DFT results

Compound  Space group  Functional  Remark  Mixing energy relative to AlSeH and AlSH in the P1 structure [meV per atom]
Al4H4SSe3  P1, #1  rVV10  doubtful: the cell and its end members may not have kept one structure  3.588